Calculated properties

- V5Ni(010) surface (space group Cmmm), 6.0 Å film: HSE06 work function Φ 4.82 eV
- Cd2InVAs4 (space group I-4), Ti(V), 1 in 4: HSE06 DOS within ~0.4 eV of E_F 0.293 states/eV per atom
- Pd2Te3(10-11) surface (space group R-3c), 5.8 Å film: HISS work function Φ 5.12 eV
- Ag4Si (space group P-421c), (110) surface, 7.7 Å film: PBEsol γ_surf 1.02 J m⁻²